DFT results

| Crystal | Symmetry | Method | Bulk modulus [GPa] |
|---|---|---|---|
| ordered Sc0.5In0.5N | No. 10 | PET-OMat-S (machine-learned potential) | 177 |
| LaCuSnS3 | P21/m | PBEsol | 36 |